Compound, Space group, Functional, "Electrons per atom (filled shells, Sc 3d)", "Band centre from the valence band top (filled shells, Sc 3d) [eV]", "Electrons per atom (filled shells, Zr 4d)", "Band centre from the valence band top (filled shells, Zr 4d) [eV]", "Electrons per atom (filled shells, V 3d)", "Band centre from the valence band top (filled shells, V 3d) [eV]"
ScZrV₂O₆, P1, r²SCAN+U, 1.2, -5.25, 1.8, -5.80, 3.3, -2.09